At the binary-encounter-Bethe (BEB) theory on G0W0 levels//ωB97X-D3(BJ) level, gaseous InH2(SiMe3) (name: dihydrido(trimethylsilyl)indium) (remark: not checked against measurements) shows an electron energy E_max at peak ionization cross section of 68 eV.
According to PBE0-D3(BJ)/SMD//B3LYP-D4 with 12 explicit outer waters, the aqueous half-reaction [TiF2(H2O)4]²⁺ + e⁻ ⇌ [TiF2(H2O)4]⁺ (remark: the method's mean absolute error on like measurements is 0.19 V) has a standard electrode potential vs SHE of 0.46 V.
According to HSE06, N substituting for O next to an O vacancy in cubic Y2O3 in Ia-3 (charge +2, spin 1/2, about C1 symmetry, nucleus: O with 4 Y at 2.24 to 2.34 Å, 2.89 Å from the atom with the most spin) has a smallest-magnitude principal value of the ¹⁷O hyperfine tensor of -0.85 MHz, a ¹⁷O principal hyperfine coupling constant (middle by magnitude) of -0.91 MHz, an oxygen-17 hyperfine interaction tensor eigenvalue farthest from zero of -17.2 MHz and a core correction A1c to the ¹⁷O Fermi-contact hyperfine coupling of 4.44 MHz.
According to HSE06 on r2SCAN+rVV10 geometries, polar orthorhombic (Pca21) Hf0.5Zr0.5O2 with Ba on 3.12% of the cation sites and compensating vacancies on 1.56% of the O sites ((001) film at -1% biaxial strain, one quasi-random Zr16Hf15BaO63 cell, uniform polarization reversal with the polar and spacer layers swapping roles) has a calculated E_gap (at the transition state) of 5.45 eV.